Computed values

With CCSD(T)//ωB97X-D3(BJ), we obtain for the gas-phase dissociative electron attachment e⁻ + TiMeCl → TiMe + Cl⁻ (remark: not checked against measurements) a thermodynamic energy threshold E_thr at 0 K of 1.55 eV.
With CCSD(T)//ωB97X-D3(BJ), we obtain for the gas-phase dissociative electron attachment e⁻ + Si(vinyl)Cl3 → Si(vinyl)Cl2 + Cl⁻ (remark: not checked against measurements) a thermodynamic energy threshold E_thr at 0 K of 1.23 eV.